Simulation summary

A configurationally random alloy of MoₓW₁₋ₓS₂ (x = 0.103) (space group R3m, no. 160) was studied in HSE06, where its calculated SOC-corrected band gap equals 1.47 eV, its lowest direct bandgap Eg^dir at the computed k-points equals 2.28 eV, its calculated bowing parameter b of the energy gap equals 0.03 eV and its SOC-corrected bandgap bowing parameter equals -0.06 eV.

Within HSE06, interstitial H in MoN2 (space group P63/mmc) is found to have a donor level (0/+) above Ev of 1.52 eV and a donor level (0/+) below Ec of 0.05 eV.

Within r2SCAN+rVV10 with HSE06 band edges, a carbon-for-phosphorus substitution in monoclinic GaSr₂SiP (space group P2₁/m, no. 11) is found to have a zero-phonon line energy E_ZPL for capture of a hole by the defect with charge -1 of 0.28 eV, a structural relaxation energy after a defect of charge -1 captures a hole of 0.20 eV, a mean phonon energy of the q → q + 1 hole-capture transition with q = -1 of 22 meV, a lower bound to the Huang-Rhys S factor for hole capture at a centre in charge state -1 of 8.9 and a ΔEb (classical, nonradiative hole capture, q = -1) of 0.01 eV.

The magnesium-zinc pair (Mg_In–Zn_In) in c-indium(III) oxide was studied in HSE06 (remark: shallow levels aren't counted), where its lowest stable net charge equals -2 e.